{"formula": "Pb2FeTaO6", "sg": "I4/m, No. 87", "xc": "r2SCAN+rVV10", "remark": "not the ground state; doubtful", "mean electron effective mass [m_e]": 0.96}
{"formula": "Ca2MnSnSe4", "sg": "P2/m", "xc": "BEEF-vdW", "largest spin moment on one atom [μB]": 4.402}
{"formula": "SrAuN", "sg": "P4/nmm, No. 129", "xc": "DFT-r2SCAN", "volume [Å³/atom]": 19.1}
{"formula": "ordered In0.25Al0.75Sb", "sg": "I-42m, No. 121", "case": "As incorporated on the Sb sublattice (AsSb), dopant: As, 12.5%", "xc": "PBEsol+D3(BJ)", "computed widest gap near the Fermi level [eV]": 0.639, "computed gap between filled and empty levels [eV]": 0.639}